r2SCAN meta-GGA run on CaCo₂As₂ (I4/mmm), V_Co[0] defect, cell size N_atoms = 25 finished: density of states within about 0.4 eV of the Fermi energy = 0.544 states/eV per atom, DOS spin polarization near EF = 1.49 %, net spin magnetic moment per cell = 7.402 μB, largest local spin magnetic moment μ_spin = 0.889 μB
DFT (PBEsol) run on ordered Sn₀.₂₅Ge₀.₇₅ (P3m1) finished: density of states within about 0.4 eV of the Fermi energy = 0.130 states/eV per atom
DFT-LDA run on 1T-TiSe₂, Liᵢ[0] defect, cell size N_atoms = 27 finished: density of states within about 0.4 eV of the Fermi energy = 0.361 states/eV per atom
r2SCAN+SOC run on ordered Hf₀.₆Zr₀.₄N (C2/m), Nᵢ[0] defect, cell size N_atoms = 30 finished: density of states within about 0.4 eV of the Fermi energy = 0.251 states/eV per atom
DFT (PBE) run on Zr₂Ta₅C₇ (P-1), V_C[0] defect (site 3 of 4), cell size N_atoms = 28 finished: density of states within about 0.4 eV of the Fermi energy = 0.287 states/eV per atom
DFT (PBE) run on Cd₃Sb₂P₄ (P-43m) finished: density of states within about 0.4 eV of the Fermi energy = 0.225 states/eV per atom, Hill-averaged shear modulus GH = 10.73 GPa, aggregate Young's modulus Y (VRH) = 30.03 GPa, stiffness matrix element C11 = 70.36 GPa, stiffness matrix element C12 = 39.98 GPa, stiffness matrix element C44 = 8.47 GPa
DFT-LDA run on Nb₅VSn₂ (P-4m2) (remark: doubtful) finished: density of states within about 0.4 eV of the Fermi energy = 1.135 states/eV per atom
r2SCAN+rVV10 run on IrPtRh₄Co₆ (P1) finished: density of states within about 0.4 eV of the Fermi energy = 0.887 states/eV per atom, DOS spin polarization near EF = -38.21 %, largest local spin magnetic moment μ_spin = 2.196 μB
GFN1-xTB (tight binding) run on Ge₅C (P-62m), As_C defect, doped with 25% arsenic finished: density of states within about 0.4 eV of the Fermi energy = 0.166 states/eV per atom
PBE+D3(BJ) run on BaSrAl4Ga4 (C2/m) finished: density of states within about 0.4 eV of the Fermi energy = 0.313 states/eV per atom
WC run on AuCuSn₂ (P3m1), Li_Cu defect (site 3 of 3), sublattice concentration 1/9 finished: density of states within about 0.4 eV of the Fermi energy = 0.323 states/eV per atom
DFT (PBEsol) run on Li3MgAg4 (Im-3m) (remark: doubtful) finished: density of states within about 0.4 eV of the Fermi energy = 0.314 states/eV per atom